Task: estimate the HSE06 result for Mn on Hf's site in monoclinic HfO2 (P21/c) (charge -1, spin 2, about C1 symmetry, nucleus: Hf with 7 O at 2.04 to 2.25 Å, 3.1 Å from the atom with the most spin) (remark: hardly checked against measurements for such a metal; the isotropic part lacks core polarization).
Answer: isotropic ¹⁷⁷Hf hyperfine coupling a 4.81 MHz and axial ¹⁷⁷Hf hyperfine coupling b (A∥ = a + 2b) 0.29 MHz